| Compound | Space group | Method | E(VB) − E(VB−1) [eV] |
|---|---|---|---|
| rhombohedral LuH$_{2}$Br | No. 166 | r²SCAN+rVV10 | 1.77 |